GGA-PBEsol gives SrPbV2O8 (P-3) a frequency of the lowest Γ-point optical mode (negative values denote imaginary frequencies) of -63.95 cm^-1, a mean electronic dielectric constant ε_∞ of 4.090, a polarization-averaged long-wavelength refractive index of 2.022 and a double refraction (n_e − n_o) of -0.068.